First-principles data

With transition-state theory on optB88-vdW//r2SCAN+rVV10, we obtain for (cyclopentadienyl)tris(dimethylamido)hafnium adsorbed on a full inhibitor layer of 1-octanethiol (bound by OctSH + OH* → C8H17S* + H2O; 4.2 per nm²), less one molecule per cell, on amorphous HfO2 with 6.7 OH per nm² (1.19 nm² cell, gas at 10 Pa) (remark: not checked against measurements; one patch of a glass that a learned potential made; with estimated vibrations) a lg θeq for molecular adsorption at 250 °C, with no reactions considered of -4.5.

Calculations on bis(ethylcyclopentadienyl)ruthenium adsorbed on a full inhibitor layer of 1-hexene (bound by BuCHCH2 → C6H11* + ½ H2; 2.7 per nm²), less one molecule per cell, on bare Cu(111) (1.48 nm² cell, gas at 10 Pa) with transition-state theory on r2SCAN+rVV10 (remark: not checked against measurements; the inhibitors move aside, over an unknown barrier; with estimated vibrations) yield a lg θeq for molecular adsorption at 250 °C, with no reactions considered of -3.2.

Calculations on the reaction Mo(CO)6 → Mo(CO)5* + CO* at a full inhibitor layer of benzenethiol (bound by PhSH → C6H5S* + ½ H2; 2.8 per nm²) on bare TiN(100) (1.78 nm² cell) with r2SCAN+rVV10 (remark: not checked against measurements; the inhibitors move aside, over an unknown barrier) yield a ΔE_rxn (separated reactants → adsorbed products) of 0.09 eV.

Calculations on the reaction [C6H6N]* + HfCl4 → Cl* + [C6H6N]HfCl3 at a full inhibitor layer of aniline (bound by aniline → C6H6N* + H*; 2.7 per nm²), less one molecule per cell, on bare noncrystalline Al2O3 (1.11 nm² cell, gas at 10 Pa) with transition-state theory on HSE06-D3(BJ)//r2SCAN+rVV10 (remark: not checked against measurements; from a constrained structure, not a true saddle; one patch of a glass that a learned potential made; the products lie above the transition state; with estimated vibrations) yield a lg(r_net / s⁻¹) per site, competing pathways excluded, T = 150 °C of -9.1, a lg(r_net / s⁻¹) per site, competing pathways excluded, T = 250 °C of -3.9 and a lg(r_net / s⁻¹) per site, competing pathways excluded, T = 350 °C of -1.0.

Calculations on the reaction AlEt3 → AlEt2* + Et* (AlEt3 = triethylaluminium) at a full inhibitor layer of aniline (bound by aniline → C6H6N* + ½ H2; 2.7 per nm²) on clean W(110) (1.48 nm² cell) with rev-vdW-DF2//r2SCAN+rVV10 (remark: not checked against measurements; an unconfirmed saddle) yield a transition-state energy referenced to the reactants at infinite separation of 1.14 eV, a barrier height measured from the adsorbed state of 2.28 eV and an inhibitor-induced shift in transition-state energy (inhibited minus uninhibited surface, each at its best site) of 3.40 eV.

Calculations on the reaction Mo(C6H6)2 → C12H11Mo* + H* (by C-H scission, and then H2O leaves to the gas, taking the surface's OH with it) on amorphous MoO3 with 4.1 OH per nm² (a model of molybdenum's native oxide) (1.46 nm² cell) with r2SCAN+rVV10 (remark: a structure isn't fully relaxed; its electronic state is in doubt; one patch of a glass that a learned potential made; other bonds change too) yield a qB(reacting Mo, TS) from Bader charge analysis of 2.56 e, a qB(reacting O, TS) from Bader charge analysis of -1.14 e, a qB(reacting C, TS) from Bader charge analysis of -0.42 e and a qB(reacting H, TS) from Bader charge analysis of 0.42 e.

Calculations on the reaction C4H11O3Si* + H2O → Si(nBu)(OH)3 + OH* at a full inhibitor layer of butyltrihydroxysilane (bound by Si(nBu)(OH)3 → SiC4H11O3* + ½ H2; 5.1 per nm²) on bare Ru(0001) (1.57 nm² cell) with optB88-vdW//r2SCAN+rVV10 (remark: r2SCAN+rVV10 missed its lab check on layers' densities and losses; a lower path may exist) yield a transition-state energy referenced to the reactants at infinite separation of 0.64 eV.

Calculations on the reaction Ru(EtCp)(dmpd) → C14H19Ru* + H* (by C-H scission, with the H going to the surface's N; Ru(EtCp)(dmpd) = (2,4-dimethylpentadienyl)(ethylcyclopentadienyl)ruthenium) on distorted bare cubic TaN(100) surface (1.54 nm² cell) with r2SCAN+rVV10 (remark: this method missed its lab check on barriers; a higher saddle may lie on the way; a structure isn't fully relaxed; the ideal slab's distortion is peculiar to this cell) yield a transition-state energy referenced to the reactants at infinite separation of -1.73 eV.

With transition-state theory on ωB97M-V//r2SCAN+rVV10, we obtain for the reaction O-H* + AlH3(NMe3) → O-AlH2(NMe3)* + H2 (AlH3(NMe3) = trihydrido(trimethylamine)aluminium) at a full inhibitor layer of (dimethylamino)trimethylsilane (bound by SiMe3(NMe2) + H* → SiC3H9* + C2H7N; 0.7 per nm²) on methyl-terminated amorphous SiO2 with residual OH (2.8 Si-CH3 and 1.4 OH per nm²), a model of SiOCH (1.45 nm² cell, gas at 10 Pa) (remark: not checked against measurements; one patch of a glass that a learned potential made; the slab may have a lower form; with estimated vibrations) a decadic logarithm of the rate coefficient in s⁻¹ for reaction out of the adsorbed state at 250 °C of -2.4.

Calculations on the reaction O-H* + MoO2Br2 → O-MoO2Br* + HBr on disordered RuO2/Ru(0001) with 3.8 OH nm⁻², a stand-in for ruthenium's native oxide (1.57 nm² cell) with optB88-vdW//r2SCAN+rVV10 (remark: r2SCAN+rVV10 missed its lab check on barriers; its electronic state is in doubt; one patch of a glass that a learned potential made) yield a transition-state energy referenced to the reactants at infinite separation of -1.03 eV.

Calculations on H2 adsorbed on amorphous Si3N4 with 4.3 NH2 and 4.3 NH per nm², carrying the product of N-H* + MoCp2H2 → N-MoH2(C5H5)* + CpH (1.16 nm² cell) with optB88-vdW//r2SCAN+rVV10 (remark: not checked against measurements; includes a rearrangement of the surface; one patch of a glass that a learned potential made; the slab has a lower form) yield a ΔE_ads for the molecularly adsorbed state (negative = stable) of -0.19 eV.

With ωB97M-V//r2SCAN+rVV10, we obtain for the reaction Ru(acac)2(CO)2 → Ru(acac)(CO)2* + acac* (Ru(acac)2(CO)2 = bis(acetylacetonato)dicarbonylruthenium) on amorphous TiO2 with 4.1×10¹⁴ OH/cm² (1.46 nm² cell) (remark: not checked against measurements; one patch of a glass that a learned potential made) a reaction energy from the separated reactants to the adsorbed products, with the surface annealed of -1.18 eV.